Simulation summary

Calculations on HfTiCu3 in P4/nmm with r2SCAN yield an unscreened free-carrier plasma energy ħω_p of 3.15 eV, a lowest of the three principal unscreened plasma energies of 1.86 eV, a lowest plasmon excitation energy of 14.47 eV, a solar absorptivity of the opaque material of 45 %, a VLT (10 nm film) of 22 % and a spectral width of the hyperbolic regime of 0.00 eV.

Calculations on orthoferrite SmFeO3 in Pnma with r2SCAN yield a T_N (without 4f moments) of 626 K, a magnetic ordering temperature in the mean-field approximation with 4f moments omitted of 851 K, a Curie–Weiss temperature excluding 4f moments of -790 K, a bandwidth of the spin-wave dispersion of 98 meV and a highest magnon speed of 34 km/s.

Calculations on C12H8BrF3N2O3 in P-1 with r2SCAN+rVV10 shifted to the HSE06 gap yield a refractive index for 589 nm light polarised parallel to the a-axis of 1.54, a n(589 nm) at 26° from the b axis of 2.01 and a n (λ = 589 nm, E at 36° to c) of 2.28.

Calculations on Pr3NbO7 in Cmcm with r2SCAN yield an electron effective mass along [001] of 0.98 m_0 and an a-axis electron effective mass of 31 m_0.